Simulation summary

Calculations on the gas-phase reaction Ag(mmp) → Ag + mmp (mmp: 1-methoxy-2-methyl-2-propoxo) with a collision-limit estimate on CCSD(T)//PBE0-D3(BJ) (remark: not checked against measurements) yield a log10 k∞ (s⁻¹), upper bound, 200 °C of -7.6, a log10 k∞ (s⁻¹), upper bound, 300 °C of -3.3 and a log10 k∞ (s⁻¹), upper bound, 400 °C of -0.4.
With RPBE-D3//r2SCAN+rVV10, we obtain for Mo(NMe2)4 adsorbed on α-cristobalite SiO2(101) with 4.9 single silanols per nm² (molecular adsorption, coverage 0.61 nm⁻²) (remark: the same calculation in r2SCAN+rVV10 missed its lab check) an Ead (negative values indicate attraction to the surface) of -0.88 eV.
Calculations on the etch step (*Si)2(*SiH)SiF + HF(g) → (*Si)2SiF2 + *SiH2 (HF breaking the Si-Si dimer bond; doped with P; P in place of a subsurface Si, two bonds from the site) on (2×1)-reconstructed Si(100) surface with each dimer atom capped by a single H (periodic slab with a lateral area of 1.18 nm²) with r2SCAN+rVV10 (remark: a state is metallic, and so sensitive to the k-mesh) yield a ZPE correction to the activation energy from the adsorbed state of -0.11 eV, a ΔZPE (separated reactants → TS) of -0.04 eV and a zero-point energy correction to the adsorption energy prior to reaction of 0.07 eV.
With transition-state theory on r2SCAN+rVV10, we obtain for the reaction C2F3O2* → C2F3O* + O* at a full inhibitor layer of CF3COOH (bound by CF3COOH → C2O2F3* + ½ H2; 6.3 per nm²) on pristine Ru(0001) (lateral cell area: 1.57 nm²) (remark: this method missed its lab check on layers' densities and losses; the products may lie far above their lowest places) a log10 of the reverse rate constant in s⁻¹ at 250 °C of 9.0.